{"formula": "the transition state for diffusion of N into the Si-terminated C49-TiSi2(021) surface", "case": "axes a < c < b, the most weakly bound atom of an adsorbed layer of 9.8 N atoms/nm² (8 per cell), with the others left on the surface, between its most stable site on the surface and that up to 2.37 Å deep", "xc": "rev-vdW-DF2", "remark": "the real surface would probably be partly covered by its own adatoms; the layer reconstructs the surface, and other reconstructions may be lower; the highest saddle may be that of a move along the surface", "signed vertical distance of N above the clean slab's top atoms [Å]": 0.46, "d_min(N–Si) [Å]": 1.71, "d_min(N–Ti) [Å]": 2.14, "nearest-neighbor N–N distance between this atom and the rest of the layer [Å]": 2.55, "Bader charge on N [e]": -1.96}
{"formula": "atomic oxygen incorporated interstitially just below the (100)-oriented Cu surface", "case": "least tightly bound of 3 adsorbed O per cell (5.1 per nm²), incorporated at its most favorable site up to 2.15 Å into the slab, with the others kept on the surface", "xc": "rev-vdW-DF2", "wavenumber ν̃ of the lowest of three localised oxygen vibrations in a static lattice [cm⁻¹]": 220, "median of the three oxygen vibration frequencies in the rigid-lattice approximation [cm⁻¹]": 357, "frequency ν of the stiffest of the three localized O modes with the host held fixed [cm⁻¹]": 383}
{"formula": "AlN (aluminum nitride)", "case": "S_N-Zr_Al pair, charge +1, spin 1/2, about Cs symmetry, nucleus: S with 3 Al at 2.20 Å and 1 Zr at 2.44 Å, part of the defect, 2.44 Å from the atom with the most spin", "xc": "PBEsol on HSE06 geometries", "remark": "the isotropic part lacks core polarization", "isotropic hyperfine parameter a for ³³S [MHz]": -8.22, "³³S anisotropic hf interaction constant b (A_parallel = a_iso + 2b) [MHz]": -0.69}
{"formula": "amorphous indium gallium oxide with an atomic In:Ga ratio of 1:5", "case": "O atom (of a hydroxyl; neighbours Ga at 1.99 Å (which has 5 O), Ga at 2.18 Å (6 O), In at 2.25 Å (6 O); H at 0.967 Å; 0.97 Å from the defect) at interstitial H (charge -1; as a hydroxyl; nearest metals Ga at 2.4 Å, Ga at 2.7 Å, In at 2.7 Å, Ga at 2.8 Å and In at 3.2 Å)", "xc": "r2SCAN meta-GGA", "remark": "not checked against measurements; a learned potential made the glass; it may ionize in a larger cell; metals trap two of the electrons, and in HSE06 such forms are almost never as stable as charge +1; without the cell's charged background, about 0.2 eV higher per unit of positive charge; with the core hole its sign may differ", "O 1s binding energy shift in the initial-state approximation, relative to the O mean in the pristine film [eV]": 0.99, "initial-state oxygen 1s core-electron binding energy minus that of the same atom without the defect [eV]": 1.55}
{"formula": "CF3CHO adsorbed on the Ir (100) facet", "xc": "rev-vdW-DF2", "remark": "this method missed its lab check", "E_ads (negative if bound) [eV]": -1.42, "formation energy referenced to gas-phase H2O, CH4, HF and H2 [eV]": 3.38}
{"formula": "initially bare amorphous HfO2 surface with O replaced by 2 Cl (5.0 per nm²)", "case": "recoil ejection of HfCl4 from the surface, outward-normal kick to the whole HfCl4 group incl. shared ligands, 1 Hf-O, 1 Hf-Cl and 1 Cl-Hf bonds to the surface, Hf 1.94 Å below the highest atom, 1.19 nm² cell, 0 K, one trajectory, 2.581 eV recoil", "xc": "r2SCAN molecular dynamics", "remark": "may be off, as the trajectory didn't conserve energy well; a learned potential made the glass", "sum of the sphere-projected local magnetic moments on the HfCl4 at 44.04 fs [μ_B]": 0.00, "sum of the sphere-projected local magnetic moments on the HfCl4 at 104.04 fs [μ_B]": 0.00, "sum of the sphere-projected local magnetic moments on the HfCl4 at 170.04 fs [μ_B]": 0.00, "sum of the sphere-projected local magnetic moments on the HfCl4 at 254.04 fs [μ_B]": 0.00, "sum of the sphere-projected local magnetic moments on the HfCl4 at 353.03 fs [μ_B]": 0.00, "sum of the sphere-projected local magnetic moments on the HfCl4 at 458.03 fs [μ_B]": 0.00}
{"formula": "cubic Y2O3", "sg": "Ia-3", "case": "Cl on O's site, charge 0, spin 1/2, about C1 symmetry, nucleus: Y with 5 O at 2.18 to 2.44 Å and 1 Cl at 2.64 Å, with the most spin", "xc": "PBEsol on HSE06 geometries", "Voronoi spin population of the atom [electrons]": 0.245}
{"formula": "SnO2(110) (rutile), hydroxylated, with 4.7 terminal OH/nm² and 4.7 bridging OH/nm²", "case": "Ga atom (in CH4GaO; bonded to O and C, and to 2 O of the surface) of the adsorbed product of the step O-GaMe2* + H2O → O-GaMe(OH)* + CH4 (earlier: GaMe3 binds at O-H and loses Me as CH4), 0.78 nm⁻² coverage", "xc": "r2SCAN+rVV10", "remark": "the product may have lower forms", "bond distance R(Ga–O) [Å]": 1.84, "bond distance R(Ga–C) [Å]": 1.94, "minimum Ga–O bond distance to the substrate [Å]": 1.91, "largest Ga(adsorbate)–O(surface) bond distance [Å]": 1.95, "height relative to the topmost heavy atom of the surface before adsorption [Å]": 0.9}